Calculated properties

At the r2SCAN level, trigonal CaMgPt$_2$Ge$_2$ (space group P$\bar{3}$m1) shows a mean Bader atomic volume of calcium of 13.9 Å³, a mean Bader atomic volume of magnesium of 5.4 Å³, a mean Bader atomic volume of platinum of 27.5 Å³ and a mean Bader atomic volume of germanium of 19.3 Å³. At the r2SCAN+rVV10 level, tetragonal BaInAlTe$_4$ (space group P4/nbm) shows a B/G of 1.77, a longitudinal sound velocity of 2.90 km s⁻¹, a transverse acoustic velocity of 1.65 km s⁻¹, a Debye sound velocity v$_D$ of 1.83 km s⁻¹, a θ$_D$ of 164 K and a minimum lattice thermal conductivity of 0.31 W/(m·K). At the r2SCAN level, PdZn11In (space group C2/m) shows an average net Bader charge per Pd atom of -0.71 e, an average net Bader charge per Zn atom of 0.03 e and an average net Bader charge per In atom of 0.33 e. At the r2SCAN level, hexagonal Ca$_3$RhN$_3$ (space group P6$_3$/m) shows a hyperbolic window width of 0.34 eV and an average imaginary part of the interband relative permittivity (800–2500 nm) of 4.7. According to r2SCAN, tetragonal Sr$_2$Pd$_3$CuGe$_4$ (space group P$\bar{4}$m2) has an unscreened Drude plasma frequency ħω_p of 4.88 eV, a minimum unscreened plasma energy over polarizations of 4.74 eV, a lowest plasmon excitation energy of 13.98 eV, a plasmonic figure of merit −ε′/ε″ at 633 nm of 0.45, a fraction of incident sunlight absorbed by an opaque specimen of 41 % and a light transmittance τ$_v$ of a 10 nm layer of 51 %. According to r2SCAN, BaLaIn (space group P4/nmm) has a ΔH$_f$ of -0.46 eV per atom. At the r2SCAN level, orthorhombic Zr$_2$Zn$_3$Ga$_3$ (space group Pmmm) (remark: metallic, and in good metals electrons carry most of the heat) shows an electronic contribution to the thermal conductivity at 300 K (Wiedemann–Franz law) of 74 W/(m·K), a B/G of 1.44, a longitudinal sound velocity of 5.41 km s⁻¹, a transverse acoustic velocity of 3.25 km s⁻¹, a Debye sound velocity v$_D$ of 3.60 km s⁻¹, a θ$_D$ of 421 K and a minimum lattice thermal conductivity of 1.0 W/(m·K). At the r2SCAN level, monoclinic Sc$_6$C$_2$O (space group C2/m) shows a mean Bader atomic volume of scandium of 15.8 Å³, a mean Bader atomic volume of carbon of 18.6 Å³ and a mean Bader atomic volume of oxygen of 13.2 Å³. At the r2SCAN level, CaWON2 (space group Pmc21) shows a mean Bader atomic volume of calcium of 11.9 Å³, a mean Bader atomic volume of tungsten of 10.5 Å³, a mean Bader atomic volume of oxygen of 13.6 Å³ and a mean Bader atomic volume of nitrogen of 14.1 Å³. At the r2SCAN level, CuAu6Ge (space group I4/mmm) shows a magnitude of the Ge quadrupole coupling constant of 4.72 MHz and a Ge NQR frequency ν$_{NQR}$ (highest line) of 0.787 MHz. At the r2SCAN level, monoclinic Fe$_2$Sb$_3$Se (space group Pm) shows a net spin moment with SOC of 0.10 μB per formula unit. At the r2SCAN+rVV10 shifted to the HSE06 gap level, trigonal Er$_2$SiBr$_2$ (space group P$\bar{3}$m1) (remark: 4f levels left out) shows a calculated onset–gap separation (E$_{onset}$ − E$_{gap}$) of 0.51 eV, an optical absorption edge at 10 μm⁻¹ (direct transitions only) of 0.81 eV, a direct optical absorption coefficient α at λ = 589 nm of 36 per μm and a theoretical maximum power conversion efficiency of a 0.5 μm thick solar cell from direct absorption of 2.5 %. According to r2SCAN+U, Mn2FeReO6 (space group P21/c) has a volume per atom of 10.8 A^3/atom. At the r2SCAN+rVV10 level, tetragonal Li$_2$HgGeSe$_4$ (space group I$\bar{4}$2m) shows a closest Ge–Se contact distance of 2.36 Å, a closest Li–Se contact distance of 2.50 Å and a closest Hg–Se contact distance of 2.68 Å. At the r2SCAN level, rhombohedral Nb$_2$VMo$_2$ (space group R$\bar{3}$m) shows an interband contribution to ε$_2$ at 0.5 eV of 144, an interband contribution to ε$_2$ at 0.75 eV of 84, an interband contribution to ε$_2$ at 1 eV of 46, an interband contribution to ε$_2$ at 1.25 eV of 34, an interband contribution to ε$_2$ at 1.5 eV of 33 and an interband contribution to ε$_2$ at 2 eV of 29. At the r2SCAN level, orthorhombic TaCuGa (space group Amm2) shows an abs. cross section per particle volume (small sphere in water, 400–700 nm) of 15 μm²/μm³ and an abs. cross section per particle volume (small sphere in water, 700–1350 nm) of 3.9 μm²/μm³. At the r2SCAN level, tetragonal La$_2$EuS$_4$ (space group I$\bar{4}$2d) shows a valence-band separation E$_{v1}$ − E$_{v2}$ within the VBM spin channel of 0.00 eV and a splitting between the highest spin-up and highest spin-down valence states of 2.13 eV. According to r2SCAN+U, monoclinic Li$_3$MnTaO$_6$ (space group C2) has an electron effective mass m$_e$* along the b direction of 2.4 m_e, a m$_e$* at 10° from [101] of 2.5 m_e and a m$_e$* at 10° from [10$\bar{1}$] of 6.0 m_e. At the HSE06 level, rhombohedral Mn$_2$GaCr$_3$O$_8$ (space group R$\bar{3}$m) shows a calculated min. direct gap of 3.94 eV. According to r2SCAN+U, Na3Ni2SnO6 (space group P-1) has a mean Bader atomic volume of sodium of 7.6 Å³, a mean Bader atomic volume of nickel of 8.6 Å³, a mean Bader atomic volume of tin of 10.0 Å³ and a mean Bader atomic volume of oxygen of 13.2 Å³. At the r2SCAN+U shifted to the HSE06 gap level, monoclinic FeSnWO$_6$ (space group C2/c) shows a calculated onset–gap separation (E$_{onset}$ − E$_{gap}$) of 0.09 eV, an optical absorption edge at 10 μm⁻¹ (direct transitions only) of 2.57 eV, a direct optical absorption coefficient α at λ = 589 nm of 2.5 per μm and a theoretical maximum power conversion efficiency of a 0.5 μm thick solar cell from direct absorption of 22.2 %. At the r2SCAN+rVV10 level, monoclinic C$_{10}$H$_8$N$_4$O$_2$ (space group P2$_1$/c) shows a closest C–H contact distance of 1.08 Å, a closest C–N contact distance of 1.17 Å and a closest C–O contact distance of 1.31 Å. At the r2SCAN+rVV10 level, triclinic C$_{12}$H$_{21}$NO$_2$ (space group P$\bar{1}$) shows a hole effective mass m$_h$* at 25° to the [110] axis of 31 m_e and a hole effective mass m$_h$* at 4° to the [1$\bar{1}$0] axis of 45 m_e. According to r2SCAN, tetragonal Ni$_5$Cu$_2$Al (space group I4/mmm) has a modulus of rigidity of 82.4 GPa, a Young's modulus of 217 GPa, a Poisson coefficient of 0.32, a D$_{calc}$ of 8.49 g/cm^3, an incompressibility K of 195 GPa and a universal anisotropy factor A$_U$ of 1.7.